Calculated properties

* RbNbO3 in R3m: r²SCAN crystallographic density Dx 5.48 g/cc, E_compound − E_competing phases 28 meV/atom, cohesive energy Ec 5.84 eV atom⁻¹
* ZnMgS2 in R3m: r²SCAN crystallographic density Dx 3.03 g/cc, cohesive energy Ec 3.57 eV atom⁻¹
* ZnO: r²SCAN crystallographic density Dx 5.72 g/cc, E_compound − E_competing phases -971 meV/atom, cohesive energy Ec 3.79 eV atom⁻¹ [expt.: density 5.6 g/cm³ (zincite, synthetic), cohesive energy 728.18 kJ/mol (standard enthalpy of atomisation at 298 K)]
* POCl2F in Pnma: r2SCAN+rVV10 crystallographic density Dx 2.14 g/cc, cohesive energy Ec 3.70 eV atom⁻¹
* PSCl2F in Pnma: r2SCAN+rVV10 crystallographic density Dx 1.99 g/cc, cohesive energy Ec 3.23 eV atom⁻¹
* Ga4As3P in P-43m: r²SCAN crystallographic density Dx 5.02 g/cc, E_compound − E_competing phases 5 meV/atom, cohesive energy Ec 3.39 eV atom⁻¹
* Mg3ZnO4 in I4/mmm: r²SCAN crystallographic density Dx 4.46 g/cc, E_compound − E_competing phases 22 meV/atom, cohesive energy Ec 4.86 eV atom⁻¹
* zinc-blende InAs in F-43m: r2SCAN+rVV10 crystallographic density Dx 5.60 g/cc, E_compound − E_competing phases -274 meV/atom, cohesive energy Ec 3.21 eV atom⁻¹ [expt.: density 5.67 g/cm³, cohesive energy 549 kJ/mol (zinc blende)]
* rhombohedral CsGeCl3 in R3m: r²SCAN crystallographic density Dx 3.20 g/cc, E_compound − E_competing phases -25 meV/atom, cohesive energy Ec 3.23 eV atom⁻¹ [expt.: CsGeCl3 (hexagonal): density 3.15 g/cm³ (298 K)]
* ZnMgO2 in P3m1: r²SCAN crystallographic density Dx 4.28 g/cc, E_compound − E_competing phases 53 meV/atom, cohesive energy Ec 4.47 eV atom⁻¹